DFT results

Ca2 Mo1 O8 Se1 (space group I-4, tetragonal) (1/1 superlattice) was studied in SG4 (remark: doubtful), where its conduction-band effective mass equals 5.29 m₀. cubic CaGeO3 perovskite was studied in r²SCAN, where its conduction-band effective mass equals 0.23 m₀. SiGeO4 (space group P21) (2 + 2 superlattice) was studied in PBEsol, where its conduction-band effective mass equals 0.56 m₀. LiHg2InSe2S2 (space group C2) (1 + 1 superlattice) was studied in rSCAN, where its conduction-band effective mass equals 0.14 m₀. Bi2 Cl2 O4 Pb1 Sn1 (space group Amm2, orthorhombic) was studied in LAK, where its conduction-band effective mass equals 0.40 m₀. Ag1 S1 Tl1 (space group P4/nmm, tetragonal) was studied in MN12-L, where its conduction-band effective mass equals 0.22 m₀. Br2 N1 P1 (space group Cmc2_1, orthorhombic) was studied in r²SCAN+D3(BJ) (remark: doubtful), where its conduction-band effective mass equals 2.30 m₀. SrLiCuO2 (space group Imma) (1 + 1 superlattice) was studied in HSE06 (remark: doubtful: two programs disagree under PBEsol), where its conduction-band effective mass equals 0.91 m₀. Within AM05, K6 O1 S2 (space group P-3m1, trigonal) is found to have a conduction-band effective mass of 0.34 m₀. Within HSE06, Al2 Cu1 Li1 S2 Se2 (space group C2, monoclinic) (1/1 superlattice) is found to have a conduction-band effective mass of 0.30 m₀. Within SOGGA, Na2SrSeS (space group P3m1) (1 + 1 superlattice) is found to have a conduction-band effective mass of 0.24 m₀. Within LDA, As2 Ba2 Cu1 Li1 (space group Amm2, orthorhombic) (2/2 superlattice) (remark: doubtful: the gap is so narrow that the bands may be inverted) is found to have a conduction-band effective mass of 0.19 m₀. Within optB88-vdW, Cd2 Hg1 Mg1 Se4 (space group I-4, tetragonal) (1/1 superlattice) is found to have a conduction-band effective mass of 0.06 m₀. Al1 As3 Ga2 In1 P1 (space group Pm, monoclinic) (3/3 superlattice) was studied in HSE06, where its conduction-band effective mass equals 0.09 m₀. Within PBEsol, Ba2ZrTiO6 (space group P4/mmm) (1 + 1 superlattice) (remark: doubtful) is found to have a conduction-band effective mass of 0.67 m₀. Ca1 Mo2 O8 Sr1 (space group P-1, triclinic) (2/2 superlattice) was studied in r²SCAN+rVV10, where its conduction-band effective mass equals 2.64 m₀.